[DFT (r2SCAN)] LaOBr in P4/nmm: ion-clamped dielectric constant = 4.30, lowest zone-center optical phonon frequency = 90 cm-1, wavenumber of the highest vibrational mode at the Brillouin zone center with TO–LO splitting = 528 cm-1, smallest principal static dielectric constant = 10.72
[DFT (r2SCAN)] Ga in Cmcm: net magnetization = 0.00 μB/atom
[DFT (r2SCAN)] MgB2O4 in R-3: formation energy per atom = -2.66 eV per atom
[optB88-vdW] In2NbS2 in R3m: V/N = 22.7 Å³/atom
[DFT (r2SCAN)] Mg3Si6P8 in P4332: ion-clamped dielectric constant = 8.20
[DFT (r2SCAN)] AgAl in P4/nmm: volumetric mass density = 6.78 g/cm^3, cohesive energy = 3.23 eV per atom, total density of states (TDOS) at E_F = 0.349 per eV per atom
[DFT (r2SCAN)] Ti2Pd3Pt3 in P63/mmc: net magnetization = 0.00 μB/atom
[r2SCAN, averaged at 300 K] Ca2BeN2 in I4/mmm: average hole effective mass = 1.12 mₑ
[r2SCAN's bands with HSE06's correction to the gap (with spin-orbit coupling)] NaLi3TiSe4 in P-43m, temperature: 600, doping: 21: calculated bandgap including spin-orbit coupling (negative if the bands overlap) = 3.14 eV
[DFT-PBEsol] CsSc3Bi2Te2 in P3m1: calculated energy band gap = 0.00 eV
[DFT (r2SCAN)] ordered NaBa0.75Sr0.25H3 in Pm: maximum thickness-mode coupling k_t² for longitudinal bulk acoustic waves = 0.6 %, highest longitudinal piezoelectric charge constant = 7.8 pC/N, maximum longitudinal piezoelectric constant e_33 = 0.18 C/m2, maximum e31,f = 0.18 C/m2, highest longitudinal piezoelectric g constant = 74.1 mV m/N, highest thin-film figure of merit for energy harvesting (e31,f²/ε) = 0.3 GPa
[r2SCAN+U] LaGaF6 in R-3, spin polarisation off: volumetric mass density = 5.70 g/cm^3